## metal-insulator-metal stack of monoclinic (010) ZrO2 with (001) TiN electrodes and an additional oxygen dose of 5.5 × 10¹⁴ atoms/cm², Ti atom (bonded to 1 O at 1.96 Å, 5 N at 2.02 to 2.35 Å and 1 F at 2.08 Å; bonded to the added F; in the electrode's outer plane) at F on O's site (2.0 Å into the monoclinic ZrO2(010) from the electrode's outer plane) in a stack
LAK ΔSCF on r²SCAN geometries results
remark: atoms' shifts narrowly missed their lab check; one small model of the interface
Ti 2p binding energy shift with respect to the same atom without the defect: -0.26 eV

## 4H-SiC (P63mc), Ti on Si's site next to interstitial H, 4H polytype, charge -1, on the Si site with 4 C at 1.88 to 1.89 Å, atom: Ti with 1 H at 1.74 Å and 4 C at 2.02 to 2.09 Å, part of the defect
r²SCAN ΔSCF results
remark: such values missed their lab check, which had only other elements
Ti 2p XPS chemical shift vs. Ti on the Si site (q = 0): -0.52 eV
Ti 2p initial-state CLS vs. Ti_Si (q = 0): -0.52 eV
Ti 2p XPS shift due to final-state effects (referenced to titanium substituting for silicon in the 0 charge state): 0.00 eV

## HfSiO4 (I41/amd), Ti on Hf's site next to a vacancy of O, charge +2, atom: Ti with 7 O at 1.86 to 2.33 Å, part of the defect
r²SCAN ΔSCF results
remark: such values missed their lab check, which had only other elements; less sure, as charge may have moved towards the hole
Ti 2p XPS chemical shift vs. Ti on the Hf site (q = 0): 0.58 eV
Ti 2p XPS shift due to final-state effects (referenced to titanium substituting for hafnium in the 0 charge state): 0.05 eV

## ordered Hf0.5Zr0.5O2 (Pc, #7), Ti substituting for Hf complexed with Y substituting for Hf (Ti_Hf–Y_Hf), polar orthorhombic phase, Hf and Zr in alternate (001) planes, charge -1, atom: Ti with 7 O at 1.82 to 2.50 Å, part of the defect
PBEsol ΔSCF on r²SCAN geometries results
remark: such values missed their lab check, which had only other elements
Ti 2p XPS chemical shift vs. Ti on the Hf site (q = 0): -0.25 eV

## monoclinic HfO2 (P21/c, #14), Ti substituting for Hf complexed with Zr substituting for Hf (Ti_Hf–Zr_Hf), charge 0, atom: Ti with 7 O at 1.89 to 2.31 Å, part of the defect
PBEsol ΔSCF on r²SCAN geometries results
remark: such values missed their lab check, which had only other elements
Ti 2p XPS chemical shift vs. Ti on the Hf site (q = 0): 0.00 eV

## 2H-MoS2 (P63/mmc, #194), F substituting for S complexed with Ti substituting for Mo (F_S–Ti_Mo), 2H polytype, at the measured lattice, charge -1, atom: Ti with 1 F at 2.17 Å and 5 S at 2.39 to 2.40 Å, part of the defect
PBEsol ΔSCF on r²SCAN geometries results
remark: such values missed their lab check, which had only other elements
Ti 2p XPS chemical shift vs. Ti on the Mo site (q = -2): 0.71 eV

## monoclinic ZrO2, Ti substituting for Zr complexed with the O self-interstitial (Ti_Zr–O_i), charge +2, atom: Ti with 8 O at 1.92 to 2.24 Å, part of the defect
HSE06 ΔSCF on r²SCAN geometries results
remark: such values missed their lab check, which had only other elements
Ti 2p XPS chemical shift vs. Ti on the Zr site (q = 0): 0.65 eV